First-principles data

Sc substituting for Zr in Zr2V3Fe (space group R-3m) (25% Sc) was studied in DFT-r2SCAN, where its electronic DOS in a window of about ±0.4 eV centered on the Fermi energy equals 0.996 states/eV per atom.

the (001) epsilon-iron monosilicide surface (space group P213) (6.6 Å thick layer) was studied in DFT-PBE (remark: doubtful), where its work function φ equals 4.61 eV.

Within HSE06@PBE, an atomically thin sheet of WMoS2Se2 (space group Cm) (1-layer slab) is found to have an E_vac − E_CBM of 3.58 eV.

the (11-20) GeSb2Se4 surface (space group R-3m) (3.8 Å thick layer) was studied in DFT-r2SCAN, where its calculated E_g equals 1.48 eV.

K2ReI4Cl2 (space group I4/mmm) was studied in DFT-HSE06, where its largest on-site spin moment equals 2.686 μB.

Within HSE06@PBE, La4O4TeSe (space group P2/m) is found to have a calculated E_g of 2.76 eV.

Within DFT-PBE, a neutral Se vacancy (V_{Se}) in selenium (space group P3121) (-0.8% biaxial (0001) strain, 27-atom supercell, elemental reference states) (remark: doubtful) is found to have a formation energy of 0.87 eV.

Within DFT-HSE06, Si at the Bi position (Si_{Bi}) in a sheet of BiSbTe3 (25% Si doping) (remark: doubtful) is found to have a work function φ of 5.23 eV.